1. monoclinic CsRbCdSiSe4 (space group C2/c): r²SCAN+rVV10 formation energy from the elements -1.1 eV per atom
2. In7GaP8 (space group F-43m): TASK calculated band-gap energy 1.8 eV
3. orthorhombic MnGe2O6 (space group Pnnm): DFT (r2SCAN) formation energy from the elements -1.9 eV per atom
4. cubic Cs2KTlF6 (space group Fm-3m): r²SCAN+rVV10 average volume per atom 20 A^3/atom
5. (110) tetragonal MgVO2 surface (space group P4/mmm): r²SCAN+U ionization potential 2.0 eV
6. orthorhombic indium nitride (space group Pbca): r²SCAN with the gap of HSE06, with independent particles k (film, λ = 193 nm) 1.17, n (film, λ = 193 nm) 2.07
7. triclinic C22H3 (space group P-1), nonmagnetic calculation: r²SCAN+rVV10 theoretical density 2.17 g cm⁻³, cohesive energy of the solid 7.06 eV per atom
8. (100) tetragonal LiBiSiS4 surface (space group P4/nbm): r²SCAN+rVV10 ionization potential 6.7 eV
9. triclinic Cu3Ta2O8 (space group P-1): DFT (r2SCAN) largest local moment 0.68 μB, spontaneous magnetization 0.00 T, energy change from FM to the most stable non-FM ordering -9 meV per magnetic atom
10. ilmenite-type calcium stannate, temperature: 500: DFT (r2SCAN) c-axis lattice thermal conductivity at 500 K from the Boltzmann transport equation with r2SCAN 5.23 W m-1 K-1
11. tetragonal KIn4(PF6)4Br (space group I4): r²SCAN+rVV10 formation energy from the elements -2.6 eV per atom
12. tetragonal LiAuGa2Te4 (space group P-4m2): r²SCAN+rVV10 magnetization M 0.0 μB per atom
13. hexagonal ScHfN2 (space group P63/mmc): DFT (r2SCAN) bulk resistivity at room temperature 22 μΩ·cm
14. orthorhombic ZrSn2O6 (space group Cmmm), temperature: 300: DFT (r2SCAN) c-axis lattice thermal conductivity at 300 K from the Boltzmann transport equation with r2SCAN 32.67 W m-1 K-1
15. rhombohedral BaThFe6Ir2Sb24 (space group R-3): DFT (r2SCAN) calculated band-gap energy 0.6 eV
16. rhombohedral cadmium gallate (space group R3m): DFT (PBEsol) average volume per atom 11 A^3/atom